Calculated properties

At the DFT-r2SCAN level, cubic NbCoSi (F-43m, cubic) shows a theoretical smallest direct gap of 1.467 eV.

At the DFT-HSE06 level, zinc-blende BeS (F-43m) (+2% biaxial strain in the (110) plane, other dimensions held) shows a theoretical smallest direct gap of 6.500 eV, an energy relative to the unstrained cell of 8.575 meV/atom and a mean in-plane stress, positive in tension of 4.616 GPa.

According to SOGGA11-X, monoclinic HfPbGe₂O₈ (C2/m, monoclinic) has a theoretical smallest direct gap of 4.775 eV.

At the GW (G0W0@r²SCAN) level, tetragonal CsCa₄As₃ (P4/mmm, tetragonal) shows a theoretical smallest direct gap of 1.948 eV.

According to DFT-HSE06, hexagonal NaIrTe₂ (P6₃/mmc, hexagonal) (-0.75% (0001) biaxial strain) has a theoretical smallest direct gap of 1.393 eV, an energy relative to the unstrained cell of 1.301 meV/atom and a mean in-plane stress, positive in tension of -1.076 GPa.

According to DFT-HSE06, AgGaSe2O8 (C2/m) (-3% biaxial strain in the (001) plane) has a theoretical smallest direct gap of 3.630 eV.

At the DFT-r2SCAN level, monoclinic ordered SbGaS₂.₅Se₀.₅ (C2, monoclinic) shows a theoretical smallest direct gap of 1.704 eV.

At the DFT-r2SCAN level, monoclinic ordered PbS₀.₂₅Te₀.₇₅ (C2/m, monoclinic) (+0.75% uniaxial deformation along [010]) shows a theoretical smallest direct gap of 1.006 eV.

According to DD-PBE0, InAl2PAs2 (P3m1) (+2% uniaxial strain along [0001], other dimensions held) has a theoretical smallest direct gap of 1.282 eV.

At the PBE0-1/3 level, tetragonal Fr₂K₂OCl₂ (I4/mmm, tetragonal) shows a theoretical smallest direct gap of 3.587 eV.

According to DD-r²SCANH, vacancy-ordered double perovskite cesium hexabromohafnate has a theoretical smallest direct gap of 5.970 eV.

At the DFT-HSE06 level, orthorhombic ordered Al₀.₂₅In₀.₇₅As₀.₂₅Sb₀.₇₅ (Pmm2, orthorhombic) shows a theoretical smallest direct gap of 0.478 eV.

According to RS-DDH+SOC, MgGeF6 (Fm-3m) has a theoretical smallest direct gap of 12.16 eV.

At the DFT-PBEsol level, orthorhombic ordered Mg₀.₅Hg₀.₅Te (Pmn2₁, orthorhombic) (P = 3 GPa) shows a theoretical smallest direct gap of 0.786 eV.

According to SCAN, tetragonal ordered Mg₀.₈Zn₀.₂O (I4/m, tetragonal) (+1% (100) biaxial strain) has a theoretical smallest direct gap of 4.573 eV.

According to DFT-PBEsol, rhombohedral MgSiO₃ (magnesium metasilicate) (R-3, rhombohedral) (at the lattice parameters of MgGeO₃) has a theoretical smallest direct gap of 4.680 eV. As measured, unstrained MgSiO3 (enstatite, Pbca) has a band gap of 8.8 eV (300 K, normal-incidence specular reflectance).

At the DFT-HSE06 level, cubic TiAuGa (F-43m, cubic) shows a theoretical smallest direct gap of 1.370 eV.

At the LDA (VWN) level, trigonal NaAlSe₂ (P-3m1, trigonal) shows a theoretical smallest direct gap of 2.054 eV.

According to DFT-PBEsol, tetragonal CsCuC₂ (P4/mmm, tetragonal) has a theoretical smallest direct gap of 1.607 eV.

According to DFT-HSE06, trigonal B₃P₂Sb (P3m1, trigonal) has a theoretical smallest direct gap of 2.383 eV.

According to optB88-vdW, rhombohedral SnHfS₄ (R3m, rhombohedral) has a theoretical smallest direct gap of 0.724 eV.

According to DFT-HSE06, rhombohedral Rb₃Ag₃Sb₂ (R-3m, rhombohedral) (at the lattice parameters of Cs₃Ag₃Sb₂) has a theoretical smallest direct gap of 1.824 eV.

At the DFT-PBEsol level, ZrTeSe4 (C2/m) shows a theoretical smallest direct gap of 0.541 eV.

At the DFT-HSE06 level, rhombohedral MgCdZnS₃ (R3m, rhombohedral) (-1% uniaxial deformation along [11-20]) shows a theoretical smallest direct gap of 2.857 eV.